DFT results

formula & system & functional & remark & result \\
\hline
V_O defect in amorphous In-Ga-Zn oxide, In/Ga/Zn = 2/1/2 & mean over sites, Fermi level at the conduction band minimum, against ½O2 & HSE06 & a learned potential made the glass; not checked against measurements & defect formation energy, q = +2 2.84 eV \\
Mo(110) with adsorbed cyclo-C(CHCH)CHCHCHCHCH & - & RPBE//rev-vdW-DF2 & the same calculation in rev-vdW-DF2 missed its lab check & formation energy relative to CH$_4$(g) and H$_2$(g) 8.30 eV \\
adsorbed CH$_3$C(CH)O on Si-terminated NiSi$_2$(111) & - & r2SCAN+rVV10//rev-vdW-DF2 & the same calculation in rev-vdW-DF2 missed its lab check & E$_f$ [CH$_4$(g)/H$_2$O(g)/H$_2$(g) reference] 2.59 eV \\
O vacancy near the interfaces of HfO$_2$ over SiO$_2$ on Si(001) & 2.1 Å into the amorphous SiO2 from interface 2, the first interface of SiO2 with HfO2, at a site bonded to 2 Si, Fermi level at the VBM of Si, against O2 molecules & r²SCAN & one site in one model; includes a wider rearrangement of the stack; not converged with the cell's size; not checked against measurements & formation energy (q = +1) 6.22 eV \\
AlH2(N(CH3)3) adsorbed on Rh(111) & - & rev-vdW-DF2 & this method missed its lab check & formation energy ΔE$_f$ with respect to solid aluminum and gaseous CH$_4$, NH$_3$ and H$_2$ -0.99 eV \\
a-In-Zn-O (In:Zn = 5:1) containing an F_i defect & at a site where it rests at charge -1 as a fluoride ion, with F bonded to In at 2.16 Å, In at 2.40 Å, In at 2.47 Å, In at 2.50 Å, Fermi level at the conduction band minimum, against ½F2 & HISS & a learned potential made the glass; not checked against measurements; one site in one model & defect formation energy, q = -1 -2.86 eV \\
interstitial C near the interface of SiO2 on the polar faces of 4H-SiC & 4.5 Å into the amorphous SiO2 from interface 2, the C face, (000-1), of 4H-SiC against SiO2, bonded to 1 O + 1 Si at charge +2, bonded to 1 O + 2 Si at charge -2, Fermi level at the VBM of 4H-SiC, against graphite & HSE06 & one site in one model; includes a wider rearrangement of the stack; not checked against measurements & formation energy (q = +1) 3.86 eV; formation energy (q = 0) 4.32 eV \\
Mo(N(CH3)2) adsorbed on Mo/N-terminated β-Mo2N(001) & - & optB88-vdW//rev-vdW-DF2 & the same calculation in rev-vdW-DF2 missed its lab check & formation energy ΔE$_f$ with respect to solid molybdenum and gaseous CH$_4$, NH$_3$ and H$_2$ 2.12 eV \\
O interstitial near the amorphous Al$_2$O$_3$/amorphous InGa$_3$Zn$_2$O$_8$ interface & 6.4 Å into the amorphous InGa3Zn2O8 from interface 2, bonded to 1 O at charge +2, bonded to 1 Ga + 2 In + 1 Zn at charge -2, Fermi level at the VBM of amorphous InGa3Zn2O8, against O2 molecules & r²SCAN & one site in one model; not checked against measurements & formation energy (q = +2) 0.35 eV; formation energy (q = +1) 0.53 eV \\
N on O's site in amorphous InGaZnO4 of low density (4.75 g/cm³) & at an O site originally bonded to Ga at 1.86 Å, Ga at 1.89 Å, In at 2.23 Å, Fermi level at the conduction band minimum, against ½N2 and ½O2 & DD-PBE0 & a learned potential made the glass; not checked against measurements, and a related check on crystals missed; one site in one model & defect formation energy, q = -1 2.87 eV \\
amorphous In$_2$O$_3$ with one O atom replaced by F & at an O site originally bonded to In at 2.12 Å, In at 2.15 Å, In at 2.17 Å, In at 2.47 Å, Fermi level at the conduction band minimum, against ½F2 and ½O2 & HSE06 & a learned potential made the glass; not checked against measurements; one site in one model & defect formation energy, q = +1 -1.61 eV \\
amorphous Ga$_2$O$_3$ with one O atom replaced by N & at an O site originally bonded to Ga at 1.86 Å, Ga at 1.89 Å, Ga at 1.96 Å, Fermi level at the conduction band minimum, against ½N2 and ½O2 & HISS & a learned potential made the glass; not checked against measurements, and a related check on crystals missed; a single hole may be bound too weakly; one site in one model & defect formation energy, q = 0 4.56 eV \\